Simulation summary

crystal & space group & system & functional & remark & defect formation enthalpy ΔH$_f$ [eV] \\
\hline
WTi$_2$ & P-3m1 & neutral missing Ti atom, 27-atom supercell, Ti-rich conditions & OFR2 & doubtful: it includes the strain energy of another functional's geometry & 2.91 \\